First-principles data

SevenNet-0 (machine-learned potential) gives the rubidium lanthanum indium telluride Rb$_{2}$LaInTe$_{4}$ [P2/m, No. 10] a formation energy of -1.1 eV per atom.
DFT (r2SCAN) predicts that intermetallic Hf$_{5}$Fe [C2/m, No. 12] (+0.5% [001] uniaxial strain) has a lattice constant a of 10.68 Å, a lattice constant b of 3.217 Å, a lattice constant c of 7.424 Å, a density of 13.17 g/cm³, a mean distance to the nearest neighbour of 2.758 Å and a shortest distance from Fe to its first shell of neighbours of 2.552 Å.
optB88-vdW gives the sodium indium antimonide NaInSb [P1, No. 1] a theoretical band gap of 0.0 eV.
HSEsol gives the mercury tin arsenide HgSnAs$_{2}$ [Cm, No. 8] a density of states within about 0.2 eV of the Fermi level of 0.128 states/eV per atom.